DFT results

Task: estimate the r2SCAN meta-GGA result for Ti4Nb2In3N3 in C2/c.
Answer: Ti 3d contribution to N(EF) in states per eV per Ti atom 0.85, Nb 4d contribution to N(EF) in states per eV per Nb atom 0.86, In 5s contribution to N(EF) in states per eV per In atom 0.013, In 5p contribution to N(EF) in states per eV per In atom 0.14 and N 2p contribution to N(EF) in states per eV per N atom 0.067

Task: estimate the r2SCAN meta-GGA result for Np3Se4 in I-43d.
Answer: Np 6d contribution to N(EF) in states per eV per Np atom 0.35, Np 5f contribution to N(EF) in states per eV per Np atom 0.61 and Se 4p contribution to N(EF) in states per eV per Se atom 0.040

Q: What does r2SCAN meta-GGA give for SrLaCu2Si2 in P-3m1?
A: The Sr 4d contribution to N(EF) in states per eV per Sr atom is 0.15, the La 5d contribution to N(EF) in states per eV per La atom is 0.28, the La 4f contribution to N(EF) in states per eV per La atom is 0.057, the Cu 3d contribution to N(EF) in states per eV per Cu atom is 0.11 and the Si 3p contribution to N(EF) in states per eV per Si atom is 0.46.

Q: What does r2SCAN meta-GGA give for Ca4AlP in P2/c?
A: The Ca 3d contribution to N(EF) in states per eV per Ca atom is 0.19, the Al 3p contribution to N(EF) in states per eV per Al atom is 0.84 and the P 3p contribution to N(EF) in states per eV per P atom is 0.020.

Task: estimate the r2SCAN+rVV10 result for CdSnSbAs in Cc.
Answer: As 4p contribution to N(EF) in states per eV per As atom 0.003

Task: estimate the r2SCAN+U result for A-site-ordered perovskite YCu3Mn4O12.
Answer: Y 4d contribution to N(EF) in states per eV per Y atom 0.005, Cu 3d contribution to N(EF) in states per eV per Cu atom 0.050, Mn 3d contribution to N(EF) in states per eV per Mn atom 0.39 and O 2p contribution to N(EF) in states per eV per O atom 0.075

Task: estimate the r2SCAN meta-GGA result for LaNiPdP2 in P4/nmm.
Answer: La 5d contribution to N(EF) in states per eV per La atom 0.25, La 4f contribution to N(EF) in states per eV per La atom 0.080, Ni 3d contribution to N(EF) in states per eV per Ni atom 0.32, Pd 4d contribution to N(EF) in states per eV per Pd atom 0.40 and P 3p contribution to N(EF) in states per eV per P atom 0.30

Q: What does r2SCAN meta-GGA give for CaAg7F12 in Immm?
A: The Ag 4d contribution to N(EF) in states per eV per Ag atom is 0.35, the Ca 3d contribution to N(EF) in states per eV per Ca atom is 0.012 and the F 2p contribution to N(EF) in states per eV per F atom is 0.10.

Q: What does r2SCAN meta-GGA give for Sc3RuAl3Si2 in P-62m?
A: The Sc 3d contribution to N(EF) in states per eV per Sc atom is 0.35, the Ru 4d contribution to N(EF) in states per eV per Ru atom is 0.23, the Al 3p contribution to N(EF) in states per eV per Al atom is 0.11 and the Si 3p contribution to N(EF) in states per eV per Si atom is 0.088.

Task: estimate the r2SCAN meta-GGA result for FePd12Cu6 in R-3.
Answer: Fe 3d contribution to N(EF) in states per eV per Fe atom 0.58, Pd 4d contribution to N(EF) in states per eV per Pd atom 0.66 and Cu 3d contribution to N(EF) in states per eV per Cu atom 0.18

Q: What does r2SCAN meta-GGA give for LaMn2B6 in Immm?
A: The La 5d contribution to N(EF) in states per eV per La atom is 0.19, the La 4f contribution to N(EF) in states per eV per La atom is 0.11, the Mn 3d contribution to N(EF) in states per eV per Mn atom is 0.55 and the B 2p contribution to N(EF) in states per eV per B atom is 0.12.

Q: What does r2SCAN meta-GGA give for LaCe2Pd2Cu2Si4 in Immm?
A: The La 5d contribution to N(EF) in states per eV per La atom is 0.74, the La 4f contribution to N(EF) in states per eV per La atom is 0.075, the Ce 5d contribution to N(EF) in states per eV per Ce atom is 0.72, the Ce 4f contribution to N(EF) in states per eV per Ce atom is 1.53, the Pd 4d contribution to N(EF) in states per eV per Pd atom is 0.24 and the Cu 3d contribution to N(EF) in states per eV per Cu atom is 0.12.